Calculated properties

InGaZnO4 (amorphous, low density, 5.24 g/cm³), Ga atom (bonded to 4 O; 3.77 Å from the defect) at interstitial H (charge -1; as H on metal; nearest metals Ga at 1.6 Å, Ga at 2.5 Å, In at 2.7 Å, Ga at 3.2 Å and Ga at 3.8 Å) | HSE06 on r²SCAN geometries (remark: such values missed their lab check; a learned potential made the glass; usually not the lowest form at this charge) | ⁷¹Ga NMR quadrupolar coupling parameter C_Q 14.7 MHz